Simulation summary

## reaction of [Ca(H$_{2}$O)$_{9}$]²⁺ with SO$_{4}$²⁻ in water to give [Ca(SO$_{4}$)(H$_{2}$O)$_{5}$] and 4 H$_{2}$O, ligand, in any protonation state: sulfate
r²SCAN-D4/SMD//B3LYP-D4 with no outer waters results
remark: the same calculation in ωB97M-V/SMD missed its lab check; the method's mean absolute error on like measurements is 8.8 log units
log K for binding at 25 °C: 12.1

## complex formation in water (C$_{6}$H$_{5}$O$_{3}$⁻ + [Ru(H$_{2}$O)$_{6}$]³⁺ ⇌ [Ru(C$_{6}$H$_{5}$O$_{3}$)(H$_{2}$O)$_{4}$]²⁺ + 2 H$_{2}$O), ligand, in any protonation state: maltolate
PBE0-D3(BJ)/SMD//B3LYP-D4 with 12 explicit outer waters results
remark: the same calculation in ωB97M-V/SMD missed its lab check; the method's mean absolute error on like measurements is 2.2 log units
log K for binding at 25 °C: 14.4

## reaction [Ni(H$_{2}$O)$_{6}$]²⁺ + HS⁻ ⇌ [Ni(HS)(H$_{2}$O)$_{5}$]⁺ + H$_{2}$O in aqueous solution, ligand, in any protonation state: sulfide
r²SCAN-D4/SMD//B3LYP-D4 with 12 explicit outer waters results
remark: the same calculation in ωB97M-V/SMD missed its lab check; the method's mean absolute error on like measurements is 1.9 log units
log K for binding at 25 °C: 5.0

## complex formation in water (C$_{2}$H$_{4}$NO$_{2}$⁻ + [In(H$_{2}$O)$_{6}$]³⁺ ⇌ [In(C$_{2}$H$_{4}$NO$_{2}$)(H$_{2}$O)$_{4}$]²⁺ + 2 H$_{2}$O), ligand, in any protonation state: acetohydroxamate
ωB97M-V/SMD//B3LYP-D4 with 12 explicit outer waters results
remark: this method missed its lab check; the method's mean absolute error on like measurements is 1.8 log units
log K for binding at 25 °C: 11.5
standard Gibbs free energy of reaction at 25 °C: -65.7 kJ/mol